DFT results

Within LDA, β-NaFeO2-type MgSiN2(1 0 0) (5.3 Å film) is found to have an EA of 2.84 eV.

Within PBEsol, the (110) surface of RhAl3 (P4/mmm) (6.0 Å film) is found to have a surface energy per unit area of 1.67 J m⁻².